DFT results

Task: estimate the DFT (LDA) result for BeMg₂ZnS₄ (No. 111).
Answer: formation enthalpy -1.2 eV/atom

Task: estimate the DFT-HSE06 result for NaRb₂TlCl₆ (No. 148).
Answer: conduction-band effective mass 0.58 m0

Task: estimate the r2SCAN+SOC result for Cu4SiGeS4Te2 (Cm).
Answer: formation enthalpy -0.4 eV/atom

Task: estimate the r2SCAN+D3(BJ)-ATM result for BaCdLa2O5 (Immm).
Answer: theoretical min. direct gap 3.024 eV

Q: What does rSCAN give for RuRh (No. 123)?
A: The theoretical E_g is 0.0 eV.

Task: estimate the AM05 result for PbAg₂SiS₃Se (No. 1).
Answer: atomic volume 23 Å^3/atom

Q: What does SevenNet-0 (machine-learned potential) give for Ge₇STe₆ (No. 166)?
A: The formation enthalpy is -0.1 eV/atom.

Q: What does DFT-PBEsol give for InAl₄Sb₃As₂ (No. 160) (fixed GaAl₄Sb₃As₂ cell) (remark: without LO-TO splitting)?
A: The top zone-centre optical mode is 375 cm-1.

Task: estimate the DFT-HSE06 result for PtPd3 (Cmmm) (remark: doubtful: it includes the strain energy of another functional's geometry).
Answer: ΔE relative to Pm3̄m -0.08 meV per atom

Q: What does DFT-HSE06 give for cobalt monoaluminide (No. 59) (remark: doubtful: it relaxed to a cell whose proportions differ from the given one's by over 8%)?
A: The lowest ω_opt(Γ) (< 0 if imaginary) is -309.4 cm-1.

Q: What does DFT-HSE06 give for Mg₃Zn₂SeTe₄ (No. 160)?
A: The theoretical E_g is 1.7 eV.

Q: What does PET-MAD-S 1.6 (machine-learned potential) give for dinickel boride (No. 140) (biaxial ε_∥ = +1%, (001) plane)?
A: The lowest ω_opt(Γ) (< 0 if imaginary) is 138.6 cm-1.

Q: What does DFT-PBEsol give for Ga₃Al₄Sb₇ (No. 160)?
A: The formation enthalpy is -0.1 eV/atom.

Task: estimate the DFT-HSE06 result for A-type Y2O3 (P-3m1).
Answer: theoretical E_g 5.7 eV
Measurements on Y2O3 (Ia-3) find a band gap of 5.6 eV (approximate value).

Task: estimate the r2SCAN+rVV10 result for SrPdPt₂O₆ (No. 65).
Answer: theoretical min. direct gap 0.413 eV

Q: What does rigid-ion Morse (force field) give for Ba₂ZrTiO₆ (No. 225) (-0.75% uniaxial deformation along [111])?
A: The atomic volume is 14 Å^3/atom.

Task: estimate the WC result for diiron silicide (No. 164) (biaxial ε_∥ = +1%, (0001) plane).
Answer: net magnetization 0.7 Bohr magnetons per atom

Q: What does DFT-HSE06 give for BeCd4Se5 (R3m)?
A: The theoretical E_g is 1.7 eV.

Q: What does DFT-HSE06 give for BaCaBiTaO6 (Cm)?
A: The lowest ω_opt(Γ) (< 0 if imaginary) is -58.24 cm-1.

Task: estimate the DFT-PBEsol result for Y2CoPtB (P4/mmm) (+3% biaxial strain in the (110) plane, other dimensions held).
Answer: electronic DOS in a window of about ±0.2 eV centered on the Fermi energy 0.684 states/eV per atom, strain energy per atom 26.98 meV per atom and mean in-plane normal stress in the tension-positive convention 7.522 GPa

Q: What does r2SCAN+rVV10 give for HfSeH₂ (No. 166)?
A: The formation enthalpy is -0.9 eV/atom.

Task: estimate the N12 result for MgIn₃O (No. 221) (fixed MgY₃O cell).
Answer: theoretical E_g 0.0 eV

Q: What does DFT-PBEsol give for MgSc₃O (No. 47)?
A: The bulk modulus B is 77 GPa.

Task: estimate the DFT-r2SCAN result for Pb₂BeS₃ (No. 71).
Answer: crystallographic density D_x 6.586 g/cm^3, average nearest-neighbor distance ⟨d_NN⟩ 2.558 Å, a 3.646 Å, lattice parameter b 5.796 Å, c lattice constant 12.40 Å and average nearest-neighbor distance at the 6-coordinate Be site 2.539 Å

Q: What does PET-OMat-S (machine-learned potential) give for AgAlC₄N₄ (No. 215)?
A: The atomic volume is 24 Å^3/atom.

Task: estimate the r2SCAN+SOC result for NbZr₅C₆ (No. 164).
Answer: atomic volume 13 Å^3/atom

Q: What does DFT-PBEsol give for Bi₃Tl₃Se₂STe₃ (No. 8)?
A: The formation enthalpy is -0.3 eV/atom.

Q: What does PET-OMAD-S (machine-learned potential) give for SrAgPd₂Ga (No. 119)?
A: The formation enthalpy is -0.4 eV/atom.

Q: What does mBJ give for MgZn3SeTe3 (R3m)?
A: The harmonic mean of the directional hole effective masses is 0.381 m0.

Task: estimate the DFT-HSE06 result for Ti₅TaN₆ (No. 164).
Answer: formation enthalpy -1.7 eV/atom

Q: What does DFT-HSE06 give for FrYTe₂ (No. 194)?
A: The formation enthalpy is -1.6 eV/atom.

Q: What does DFT-PBEsol give for wurtzite zinc(II) oxide (shear strain of +6.75% between the [0001] and [11̄00] directions)?
A: The strain energy per atom is 5.983 meV per atom and the tangential stress is 2.388 GPa.